ilmenite KO₃Sb | optB86b-vdW | heat of formation: -1.73 eV/atom
BeHfPt (#194) | r²SCAN | heat of formation: -0.82 eV/atom
HfIr₂Th (#11) | r²SCAN | heat of formation: -0.99 eV/atom
Ca₃La₃Sb₄ (#26) | r²SCAN | heat of formation: -1.20 eV/atom
NaLiAu4 (F-43m) | r²SCAN | heat of formation: -0.36 eV/atom
CaMnO2 (Fd-3m) | r²SCAN+U | heat of formation: -2.61 eV/atom
Na₂O₃Pd₂ (#2) | r²SCAN | heat of formation: -1.04 eV/atom
TlCrS2 (R3m) | r²SCAN | heat of formation: -0.84 eV/atom
Bi₅Cl₃O₈Sr₂ (#99) | r²SCAN+rVV10 | heat of formation: -1.88 eV/atom
Ba₂CCl₂N₂ (#64) | GGA-PBE | heat of formation: -1.54 eV/atom
alpha-Y2Si2O7 (P-1) | r²SCAN | heat of formation: -3.50 eV/atom
Br₆Cs₂LiSc (#164) | r²SCAN | heat of formation: -2.02 eV/atom
ferroelectric alpha-Br₄K₂Zn | GGA-PBE | heat of formation: -1.43 eV/atom
Br₂Cl₄Cs₂Pb (#139) | r²SCAN+rVV10 | heat of formation: -1.56 eV/atom
CuNiO₂ (#5) | r²SCAN+U | heat of formation: -0.99 eV/atom
MnPRhRu (#129) | r²SCAN | heat of formation: -0.39 eV/atom